Computed values

Calculations on CdI2O2Sr2 (P21/c) with r2SCAN+rVV10 yield a density of 5.43 g/cm³, an energy above competing phases of 38 meV/atom and a cohesive energy of 4.07 eV/atom.